[rev-vdW-DF2] NbWSe2Te2 (No. 156), uniaxial strain ∥ [1-100]: +1.2%: DOS within ~0.2 eV of E_F = 0.566 states/eV per atom, E(ε) − E(0) = 1.188 meV per atom, applied uniaxial stress (σ > 0 for tension) = 1.471 GPa
[rev-vdW-DF2] CsRbNaScF6 (No. 129): volume = 17 Å^3/atom